Simulation summary

[PET-OMAD-S+D3(BJ) (machine-learned potential)] AgCdGaTe3 (Cc, No. 9): arithmetic mean of the Voigt and Reuss shear moduli = 15.63 GPa, Hill-averaged Young's modulus = 42.47 GPa, ω_max(Γ) of the simulation cell = 226.5 cm^-1, ΔE relative to the Cm ordered structure (71% unlike pairs) = -0.954 meV per atom, polycrystalline Poisson's ratio ν (Hill average) = 0.359, isotropic aggregate V_P = 3.398 km s⁻¹
[r²SCAN] Cd2Zn2Se3Te (P3m1, No. 156): arithmetic mean of the Voigt and Reuss shear moduli = 19.04 GPa, Hill-averaged Young's modulus = 50.94 GPa, elastic stiffness c11 = 75.40 GPa, elastic stiffness c12 = 39.23 GPa, elastic stiffness c13 = 35.10 GPa